DFT results

formula  space group  case  theory  remark  highest zone-center phonon [cm-1]
HfNiSi  F-43m  at 8 GPa  PBE  without LO-TO splitting  323